{"formula": "V2W5Mo", "sg": "Pbam", "xc": "r²SCAN", "imaginary dielectric function ε_2 (interband only) at 3 eV": 20, "imaginary dielectric function ε_2 (interband only) at 5 eV": 23}
{"formula": "Sr3CrN3", "sg": "P6_3/m", "xc": "r²SCAN", "imaginary dielectric function ε_2 (interband only) at 3 eV": 2.8, "imaginary dielectric function ε_2 (interband only) at 5 eV": 7.8}
{"formula": "TlGaGeTe3", "sg": "Cmcm", "xc": "r²SCAN+rVV10", "imaginary dielectric function ε_2 (interband only) at 3 eV": 26, "imaginary dielectric function ε_2 (interband only) at 5 eV": 7.4}
{"formula": "Ca3LaRh8", "sg": "R3m", "xc": "r²SCAN", "imaginary dielectric function ε_2 (interband only) at 0.5 eV": 54, "imaginary dielectric function ε_2 (interband only) at 0.75 eV": 48, "imaginary dielectric function ε_2 (interband only) at 1 eV": 53, "imaginary dielectric function ε_2 (interband only) at 1.25 eV": 55, "imaginary dielectric function ε_2 (interband only) at 1.5 eV": 45, "imaginary dielectric function ε_2 (interband only) at 2 eV": 18}
{"formula": "Sr2IrPdGa4", "sg": "Amm2", "xc": "r²SCAN", "imaginary dielectric function ε_2 (interband only) at 3 eV": 8.3, "imaginary dielectric function ε_2 (interband only) at 5 eV": 5.1}
{"formula": "Hf2ZrAgN", "sg": "P4/mmm", "xc": "r²SCAN", "imaginary dielectric function ε_2 (interband only) at 3 eV": 16, "imaginary dielectric function ε_2 (interband only) at 5 eV": 5.3}
{"formula": "Ti2Ta3W2", "sg": "C2/m", "xc": "r²SCAN", "imaginary dielectric function ε_2 (interband only) at 3 eV": 17, "imaginary dielectric function ε_2 (interband only) at 5 eV": 18}
{"formula": "Cu8Au4In", "sg": "Pmm2", "xc": "r²SCAN", "imaginary dielectric function ε_2 (interband only) at 0.5 eV": 128, "imaginary dielectric function ε_2 (interband only) at 0.75 eV": 51, "imaginary dielectric function ε_2 (interband only) at 1 eV": 23, "imaginary dielectric function ε_2 (interband only) at 1.25 eV": 14, "imaginary dielectric function ε_2 (interband only) at 1.5 eV": 12, "imaginary dielectric function ε_2 (interband only) at 2 eV": 13}
{"formula": "Td-molybdenum ditelluride", "xc": "r²SCAN+rVV10", "imaginary dielectric function ε_2 (interband only) at 3 eV": 18, "imaginary dielectric function ε_2 (interband only) at 5 eV": 11}
{"formula": "SrNi2In", "sg": "R-3m", "xc": "r²SCAN", "imaginary dielectric function ε_2 (interband only) at 0.5 eV": 14, "imaginary dielectric function ε_2 (interband only) at 0.75 eV": 11, "imaginary dielectric function ε_2 (interband only) at 1 eV": 15, "imaginary dielectric function ε_2 (interband only) at 1.25 eV": 11, "imaginary dielectric function ε_2 (interband only) at 1.5 eV": 11, "imaginary dielectric function ε_2 (interband only) at 2 eV": 12}
{"formula": "HfZrRh", "sg": "P4/mmm", "xc": "r²SCAN", "imaginary dielectric function ε_2 (interband only) at 0.5 eV": 75, "imaginary dielectric function ε_2 (interband only) at 0.75 eV": 47, "imaginary dielectric function ε_2 (interband only) at 1 eV": 29, "imaginary dielectric function ε_2 (interband only) at 1.25 eV": 23, "imaginary dielectric function ε_2 (interband only) at 1.5 eV": 24, "imaginary dielectric function ε_2 (interband only) at 2 eV": 26}
{"formula": "Pu3Pd4", "sg": "R-3", "xc": "r²SCAN", "imaginary dielectric function ε_2 (interband only) at 3 eV": 13, "imaginary dielectric function ε_2 (interband only) at 5 eV": 9.0}
{"formula": "Pt4CuGa", "sg": "C2/m", "xc": "r²SCAN", "imaginary dielectric function ε_2 (interband only) at 0.5 eV": 50, "imaginary dielectric function ε_2 (interband only) at 0.75 eV": 37, "imaginary dielectric function ε_2 (interband only) at 1 eV": 32, "imaginary dielectric function ε_2 (interband only) at 1.25 eV": 29, "imaginary dielectric function ε_2 (interband only) at 1.5 eV": 24, "imaginary dielectric function ε_2 (interband only) at 2 eV": 18}
{"formula": "CaAlSn", "sg": "P6_3/mmc", "xc": "r²SCAN", "imaginary dielectric function ε_2 (interband only) at 0.5 eV": 1.2, "imaginary dielectric function ε_2 (interband only) at 0.75 eV": 1.1, "imaginary dielectric function ε_2 (interband only) at 1 eV": 4.7, "imaginary dielectric function ε_2 (interband only) at 1.25 eV": 8.0, "imaginary dielectric function ε_2 (interband only) at 1.5 eV": 14, "imaginary dielectric function ε_2 (interband only) at 2 eV": 29}
{"formula": "Hf2ZrN2", "sg": "R-3m", "xc": "r²SCAN", "imaginary dielectric function ε_2 (interband only) at 3 eV": 8.8, "imaginary dielectric function ε_2 (interband only) at 5 eV": 5.1}
{"formula": "Ca3Mg2Rh", "sg": "C2/c", "xc": "r²SCAN", "imaginary dielectric function ε_2 (interband only) at 0.5 eV": 70, "imaginary dielectric function ε_2 (interband only) at 0.75 eV": 44, "imaginary dielectric function ε_2 (interband only) at 1 eV": 27, "imaginary dielectric function ε_2 (interband only) at 1.25 eV": 18, "imaginary dielectric function ε_2 (interband only) at 1.5 eV": 13, "imaginary dielectric function ε_2 (interband only) at 2 eV": 11}
{"formula": "PdAu4Zn3", "sg": "I4/mmm", "xc": "r²SCAN", "imaginary dielectric function ε_2 (interband only) at 0.5 eV": 46, "imaginary dielectric function ε_2 (interband only) at 0.75 eV": 28, "imaginary dielectric function ε_2 (interband only) at 1 eV": 45, "imaginary dielectric function ε_2 (interband only) at 1.25 eV": 35, "imaginary dielectric function ε_2 (interband only) at 1.5 eV": 18, "imaginary dielectric function ε_2 (interband only) at 2 eV": 10}
{"formula": "AgAuZn3", "sg": "Pnma", "xc": "r²SCAN", "imaginary dielectric function ε_2 (interband only) at 3 eV": 10, "imaginary dielectric function ε_2 (interband only) at 5 eV": 3.4}
{"formula": "Ti3Nb", "sg": "P63/mmc", "xc": "r²SCAN", "imaginary dielectric function ε_2 (interband only) at 0.5 eV": 41, "imaginary dielectric function ε_2 (interband only) at 0.75 eV": 31, "imaginary dielectric function ε_2 (interband only) at 1 eV": 47, "imaginary dielectric function ε_2 (interband only) at 1.25 eV": 48, "imaginary dielectric function ε_2 (interband only) at 1.5 eV": 39, "imaginary dielectric function ε_2 (interband only) at 2 eV": 30}
{"formula": "Ba2Ag6ZnSn", "sg": "R-3m", "xc": "r²SCAN", "imaginary dielectric function ε_2 (interband only) at 3 eV": 6.5, "imaginary dielectric function ε_2 (interband only) at 5 eV": 3.8}
{"formula": "Co8Ga", "sg": "I4/mmm", "xc": "r²SCAN", "imaginary dielectric function ε_2 (interband only) at 0.5 eV": 128, "imaginary dielectric function ε_2 (interband only) at 0.75 eV": 56, "imaginary dielectric function ε_2 (interband only) at 1 eV": 40, "imaginary dielectric function ε_2 (interband only) at 1.25 eV": 28, "imaginary dielectric function ε_2 (interband only) at 1.5 eV": 26, "imaginary dielectric function ε_2 (interband only) at 2 eV": 21}
{"formula": "ScHfRu2", "sg": "P4/mmm", "xc": "r²SCAN", "imaginary dielectric function ε_2 (interband only) at 0.5 eV": 26, "imaginary dielectric function ε_2 (interband only) at 0.75 eV": 13, "imaginary dielectric function ε_2 (interband only) at 1 eV": 4.1, "imaginary dielectric function ε_2 (interband only) at 1.25 eV": 4.3, "imaginary dielectric function ε_2 (interband only) at 1.5 eV": 12, "imaginary dielectric function ε_2 (interband only) at 2 eV": 19}
{"formula": "PdAl6Si2", "sg": "P-62m", "xc": "r²SCAN", "imaginary dielectric function ε_2 (interband only) at 3 eV": 24, "imaginary dielectric function ε_2 (interband only) at 5 eV": 4.6}
{"formula": "RhAu4", "sg": "I4/m", "xc": "r²SCAN", "imaginary dielectric function ε_2 (interband only) at 0.5 eV": 45, "imaginary dielectric function ε_2 (interband only) at 0.75 eV": 30, "imaginary dielectric function ε_2 (interband only) at 1 eV": 22, "imaginary dielectric function ε_2 (interband only) at 1.25 eV": 22, "imaginary dielectric function ε_2 (interband only) at 1.5 eV": 38, "imaginary dielectric function ε_2 (interband only) at 2 eV": 30}